## La5As4P [#139]
HSE results
remark: doubtful: the gap is so narrow that the bands may be crossed or inverted
calculated energy gap: 0.05 eV

## BaCs2Te2 [#72]
AM05 results
calculated energy gap: 2.04 eV